At the r2SCAN+U+rVV10 level, Cl3 K1 V1 in P6_3/mmc, No. 194 shows a D_calc of 2.68 g/cc and an energy relative to competing phases of 11 meV atom⁻¹.